First-principles data

## GaZn₄Ca₅ (P4/mmm, No. 123)
SG4 results
density of electronic states g(E) within roughly 0.2 eV on either side of the Fermi level: 0.634 states/eV per atom

## SnAuNiSb, (112̄0) surface slab, around 10 Å in thickness, indices relative to the ordered structure's axes, outermost Sn exchanged for In
HSE06 results
density of electronic states g(E) within roughly 0.2 eV on either side of the Fermi level: 0.378 states/eV per atom

## RbPdF6 (R-3m), (11-20) surface, 11.6 Å film
HSE03 results
remark: doubtful: the cells may be in different spin or electronic states, so their differences needn't come from the stated change
density of electronic states g(E) within roughly 0.2 eV on either side of the Fermi level: 0.595 states/eV per atom

## SrAu2In (P63/mmc)
r²SCAN-L results
density of electronic states g(E) within roughly 0.2 eV on either side of the Fermi level: 0.472 states/eV per atom

## Ta₅Ti₂ (I4/mmm, No. 139)
r²SCAN results
density of electronic states g(E) within roughly 0.2 eV on either side of the Fermi level: 1.583 states/eV per atom

## RhNaF₆ (Fm3̄m, No. 225)
r²SCAN results
density of electronic states g(E) within roughly 0.2 eV on either side of the Fermi level: 0.935 states/eV per atom
spin polarization near the Fermi level: -100 %
highest spin moment of any atom: 1.087 Bohr magnetons

## 4H hexagonal silver, (112̄0) surface plane, t_film = 5.7 Å
r²SCAN+D3(BJ) results
remark: doubtful
density of electronic states g(E) within roughly 0.2 eV on either side of the Fermi level: 0.432 states/eV per atom

## RuTa₅ (P4/mmm, No. 123), (110) surface plane, t_film = 9.1 Å
PBEsol results
density of electronic states g(E) within roughly 0.2 eV on either side of the Fermi level: 1.081 states/eV per atom

## VNbTi (P4/nmm, No. 129), (110) surface plane, t_film = 4.5 Å
HSE12s results
density of electronic states g(E) within roughly 0.2 eV on either side of the Fermi level: 1.234 states/eV per atom

## Ga₃RhCa₃Ge₂ (P6̄2m, No. 189), (101̄0) surface plane, t_film = 11.9 Å
PBEsol results
density of electronic states g(E) within roughly 0.2 eV on either side of the Fermi level: 0.614 states/eV per atom

## PtYP (P6̄m2, No. 187), (112̄0) surface plane, t_film = 8.2 Å
v2-sregTM results
density of electronic states g(E) within roughly 0.2 eV on either side of the Fermi level: 0.346 states/eV per atom

## Rh₅Nb (Cmmm, No. 65), (100) surface plane, t_film = 5.7 Å
HSE06 results
density of electronic states g(E) within roughly 0.2 eV on either side of the Fermi level: 1.030 states/eV per atom

## Al₂Au₂Sr (I4/mmm, No. 139), (100) surface plane, t_film = 6.5 Å
v2-sregTM results
density of electronic states g(E) within roughly 0.2 eV on either side of the Fermi level: 0.493 states/eV per atom

## Hf₂Se₃ (C2/c, No. 15), (010) surface plane, t_film = 16.7 Å
r²SCAN results
density of electronic states g(E) within roughly 0.2 eV on either side of the Fermi level: 0.490 states/eV per atom

## Hf3Fe2Cu (P4/mmm), (110) surface, 10.9 Å film
r²SCAN results
density of electronic states g(E) within roughly 0.2 eV on either side of the Fermi level: 0.680 states/eV per atom

## Co5Pt6Cu, (010) film, about 11 Å thick ({110} on the underlying tetragonal axes)
r²SCAN results
density of electronic states g(E) within roughly 0.2 eV on either side of the Fermi level: 0.779 states/eV per atom
spin polarization near the Fermi level: -57.68 %
highest spin moment of any atom: 2.274 Bohr magnetons

## Zn₃Ir₃Mg₂ (Amm2, No. 38), (010) surface plane, t_film = 11.8 Å
SCAN+rVV10 results
density of electronic states g(E) within roughly 0.2 eV on either side of the Fermi level: 0.512 states/eV per atom

## CrTa₂S₅Se (Cm, No. 8), free-standing 2D crystal, N = 2 layers
HISS results
density of electronic states g(E) within roughly 0.2 eV on either side of the Fermi level: 0.214 states/eV per atom
spin polarization near the Fermi level: -100 %
highest spin moment of any atom: 2.821 Bohr magnetons

## Co2Ag2Cu (C2/m), (001) surface, 11.0 Å film
HSE06 results
density of electronic states g(E) within roughly 0.2 eV on either side of the Fermi level: 0.254 states/eV per atom
spin polarization near the Fermi level: -17.70 %
highest spin moment of any atom: 2.042 Bohr magnetons

## AuNb (Cmme, No. 67), (100) surface plane, t_film = 7.2 Å
r²SCAN results
density of electronic states g(E) within roughly 0.2 eV on either side of the Fermi level: 0.595 states/eV per atom

## InRuO₄, (001) surface slab, around 8 Å in thickness, indices relative to the ordered structure's axes, outermost O exchanged for S
r²SCAN results
density of electronic states g(E) within roughly 0.2 eV on either side of the Fermi level: 0.387 states/eV per atom
spin polarization near the Fermi level: -23.73 %
highest spin moment of any atom: 0.607 Bohr magnetons

## Y2Zn6Ge3 (P-62m), (10-10) surface, 19.4 Å film
vdW-DF-cx results
density of electronic states g(E) within roughly 0.2 eV on either side of the Fermi level: 0.285 states/eV per atom

## In₂RhMg (Cmcm, No. 63), (001) surface plane, t_film = 4.2 Å
LDA results
remark: doubtful
density of electronic states g(E) within roughly 0.2 eV on either side of the Fermi level: 0.908 states/eV per atom

## NbZrHf₂S₈ (Pm, No. 6), free-standing 2D crystal, N = 2 layers
r²SCAN+D3(BJ) results
density of electronic states g(E) within roughly 0.2 eV on either side of the Fermi level: 0.329 states/eV per atom